Compound  Symmetry  Case  Method  Result
A15 AuNb₃  -  -  r2SCAN+SOC  average DOS within approximately ±0.4 eV of the Fermi level 1.144 states/eV per atom
Fe₄Ti₃Zr  #123  neutral Zr on the Ti site (site 2 of 3), 32-atom cell, from the pure elements  MACE-MPA-0 (machine-learned potential)  energy of formation 0.4 eV